First-principles data

r2SCAN+rVV10 run on polar orthorhombic (Pca21) ZrO2 with Y on 6.25% of the cation sites and compensating vacancies on 1.56% of the O sites, with the dopants filling adjacent cation planes in turn, normal to the polar phase's c axis, stress-free, Zr30Y2O63 cell, uniform polarization reversal with oxygen crossing the cation planes, through Pbcm finished: volume per cation site at the transition state = 33.41 Å^3, computed bandgap energy (at the transition state) = 3.41 eV
r2SCAN+rVV10 run on Ca-substituted polar orthorhombic HfO2 with Ca on 3.12% of cation sites and 1.56% of the O sites vacant to compensate it, ε = 0% (biaxial), (001) film, Hf31CaO63 SQS supercell, uniform P reversal along the tetragonal-mediated path finished: volume per cation site at the transition state = 33.30 Å^3, computed bandgap energy (at the transition state) = 4.60 eV
r2SCAN+rVV10 run on Ba-substituted polar orthorhombic Hf0.5Zr0.5O2 with Ba on 6.25% of cation sites and 3.12% of the O sites vacant to compensate it, (001)-oriented film at -2% biaxial strain, single Hf15Zr15Ba2O62 special quasirandom structure finished: unit-cell volume per cation site = 33.24 Å^3, average polar distortion amplitude per anion, measured from the fluorite positions = 0.315 Å, in-plane film stress, averaged over the two in-plane directions (tensile > 0) = -8.6 GPa
r2SCAN+rVV10 run on polar o-phase of ZrO2 (Pca2₁), in-plane cell vectors of the polar phase's (001) plane scaled by -2% biaxial strain, own orientation of lowest energy finished: unit-cell volume per cation site = 33.87 Å^3, in-plane film stress, averaged over the two in-plane directions (tensile > 0) = -0.6 GPa
r2SCAN+rVV10 run on tetragonal P42/nmc ZrO2 with Y and Nb substituting 6.25% and 6.25% of the cations, respectively, in-plane lattice fixed to the polar phase's (001) plane at -2% biaxial strain, most stable orientation of this phase, one Zr28Y2Nb2O64 special quasirandom structure finished: unit-cell volume per cation site = 33.48 Å^3, in-plane film stress, averaged over the two in-plane directions (tensile > 0) = -3.3 GPa
r2SCAN+rVV10 run on monoclinic (P21/c) ZrO2 with uncompensated vacancies on 3.12% of the O sites, clamped to the polar phase's (001) plane at +2% biaxial strain, in its own lowest orientation, Zr32O62 cell finished: unit-cell volume per cation site = 35.23 Å^3, in-plane film stress, averaged over the two in-plane directions (tensile > 0) = 0.4 GPa
r2SCAN+rVV10 run on wurtzite-structure Al0.83Sc0.17N with 16.7% of its cation sites occupied by Gd, σ = 0, Al32Sc8Gd8N48 SQS (one configuration), homogeneous P reversal, wurtzite → h-BN-like → inverted wurtzite (remark: 4f levels left out) finished: volume per cation site at the transition state = 23.39 Å^3, c/a (TS) = 1.284, computed bandgap energy (at the transition state) = 1.68 eV
r2SCAN+rVV10 run on aluminum-doped zinc blende Ga0.75Sc0.25N, 8.33 at.% on the cation sublattice, zero pressure, one Ga32Sc12Al4N48 SQS finished: unit-cell volume per cation site = 23.90 Å^3
r2SCAN+rVV10 run on wurtzite GaN with 12.5% Mg and 12.5% Hf on the cation sublattice, zero pressure, one Ga36Mg6Hf6N48 SQS finished: unit-cell volume per cation site = 23.85 Å^3, lattice parameter ratio c/a = 1.596, ū (cell-averaged internal parameter) = 0.3823
r2SCAN+rVV10 run on Sr-substituted polar orthorhombic ZrO2 with Sr on 3.12% of cation sites and 1.56% of the O sites vacant to compensate it, (001) film under -2% biaxial strain, one quasirandom Zr31SrO63 supercell, lowest of the unconstrained polarization-reversal paths found, 32 f.u. reversed finished: volume per cation site at the transition state = 33.30 Å^3, computed bandgap energy (at the transition state) = 4.10 eV
r2SCAN+rVV10 run on HfO2, polar orthorhombic Pca21 structure, O sublattice 4.69% vacant with no charge compensation, mechanically free, Hf32O61 cell, homogeneous polarization reversal along the pathway through the tetragonal polymorph finished: volume per cation site at the transition state = 32.96 Å^3, computed bandgap energy (at the transition state) = 1.45 eV
r2SCAN+rVV10 run on ZrO2:Mg (6.25 cat%) in the monoclinic P21/c phase with compensating V_O on 3.12% of sites, in-plane lattice fixed to the polar phase's (001) plane at -2% biaxial strain, most stable orientation of this phase, one Zr30Mg2O62 special quasirandom structure finished: unit-cell volume per cation site = 33.99 Å^3, in-plane film stress, averaged over the two in-plane directions (tensile > 0) = -8.6 GPa